Task: estimate the r2SCAN+rVV10 result for the (001) surface of Ca12Mg6Sb4As2S9 (C2/m).
Answer: γ_surf 0.7 J/m^2

Q: What does DFT-r2SCAN give for the (12-32) surface of PrWN3 (R3c)?
A: The γ_surf is 1.6 J/m^2.